Simulation summary

crystal & case & method & remark & result \\
\hline
indium interstitial close to the amorphous HfO$_{2}$/amorphous InGaZn$_{4}$O$_{7}$ interface & 4.4 Å into the amorphous InGaZn4O7 from interface 1, bonded to 5 O at charge +3, Fermi level at the VBM of amorphous InGaZn4O7, against tetragonal In & HISS & one site in one model; includes a wider rearrangement of the stack; the defect moves or rebonds away from this site; not converged with the cell's size; a hybrid's energy for a metal is a doubtful reference; not checked against measurements & defect formation energy E$_{f}$ for q = +3 -7.85 eV \\
oxygen interstitial close to the amorphous ZrO$_{2}$/amorphous Al$_{2}$O$_{3}$ interface & 0.2 Å into the amorphous Al2O3 from interface 2, bonded to 1 Al + 1 O + 2 Zr at charge 0, bonded to 2 Al + 1 Zr at charge -2, Fermi level at the VBM of amorphous ZrO2, against O2 molecules & DFT-r2SCAN & one site in one model; the defect moves or rebonds away from this site; not converged with the cell's size; its depth differs with its charge; not checked against measurements & defect formation energy E$_{f}$ for q = -2 3.10 eV \\